Computed values

amorphous 10:1:1 indium-gallium-zinc oxide, In atom (bonded to 6 O at 2.04 to 2.40 Å), non-defective cell, melt-quench realization 4
functional: HSE06 on r²SCAN geometries
remark: such values missed their lab check, which had only other elements; a learned potential made the glass; the sign means little, as η is near 1
quadrupole coupling C_Q of ¹¹⁵In: -180 MHz

amorphous In-Zn oxide (In:Zn = 1:2), In atom (bonded to 3 O and 2 H; to 5 O without the defect; 1.86 Å from the defect) at an O vacancy holding two H (charge 0; as two H on metals; the missing O was bonded to 4 In; nearest metals In at 2.3 Å, In at 2.6 Å, In at 2.6 Å, In at 2.8 Å and Zn at 3.0 Å)
functional: HSE06 on r²SCAN geometries
remark: such values missed their lab check, which had only other elements; a learned potential made the glass
quadrupole coupling C_Q of ¹¹⁵In: -199 MHz

amorphous 2:3:1 indium-gallium-zinc oxide, In atom (bonded to 5 O; 3.86 Å from the defect) at an O vacancy holding one H (charge +1; as H on metal; the missing O was bonded to 1 In and 2 Ga; nearest metals Ga at 2.0 Å, In at 2.0 Å, Ga at 2.4 Å, Ga at 3.5 Å and Zn at 3.5 Å)
functional: HSE06 on r²SCAN geometries
remark: such values missed their lab check, which had only other elements; a learned potential made the glass
quadrupole coupling C_Q of ¹¹⁵In: 216 MHz

amorphous In-Ga-Zn oxide (In:Ga:Zn = 4:2:3), In atom (bonded to 5 O at 2.08 to 2.29 Å), defect-free, quenched sample 3
functional: r²SCAN
remark: such values missed their lab check, which had only other elements; a learned potential made the glass
quadrupole coupling C_Q of ¹¹⁵In: -101 MHz
field-gradient asymmetry η: 0.87

glassy InGaZnO4, In atom (bonded to 5 O; 3.31 Å from the defect) at interstitial H (charge +1; as a hydroxyl; nearest metals Ga at 2.5 Å, In at 2.7 Å, In at 2.8 Å, Ga at 3.1 Å and In at 3.1 Å)
functional: HSE06 on r²SCAN geometries
remark: such values missed their lab check, which had only other elements; a learned potential made the glass
quadrupole coupling C_Q of ¹¹⁵In: 119 MHz

amorphous In-Ga oxide (In:Ga = 1:2), In atom (bonded to 5 O at 2.06 to 2.31 Å), defect-free, quenched sample 2
functional: r²SCAN
remark: such values missed their lab check, which had only other elements; a learned potential made the glass
quadrupole coupling C_Q of ¹¹⁵In: 309 MHz
field-gradient asymmetry η: 0.62

amorphous In-Ga-O with In:Ga = 2:1, In atom (neighbours O at 2.06, 2.07, 2.15, 2.21 and 2.38 Å; nearest metal In at 3.19 Å; 2.61 Å from the defect) at an O vacancy (charge +2; the missing O was bonded to 3 In and 1 Ga; nearest metals Ga at 2.1 Å, In at 2.2 Å, In at 2.6 Å, In at 2.6 Å and Ga at 3.3 Å)
functional: LAK on r²SCAN geometries
remark: such values missed their lab check, which had only other elements; a learned potential made the glass
quadrupole coupling C_Q of ¹¹⁵In: 361 MHz
field-gradient asymmetry η: 0.31

amorphous 4:1:1 indium-gallium-zinc oxide, In atom (bonded to 5 O; to 4 O without the defect; 3.97 Å from the defect) at an O vacancy (charge +2; the missing O was bonded to 2 In and 2 Ga; nearest metals Ga at 2.2 Å, In at 2.3 Å, In at 2.5 Å, Ga at 2.8 Å and Zn at 3.3 Å)
functional: r²SCAN
remark: such values missed their lab check, which had only other elements; a learned potential made the glass; includes a lasting rearrangement of the glass
quadrupole coupling C_Q of ¹¹⁵In: -370 MHz
field-gradient asymmetry η: 0.43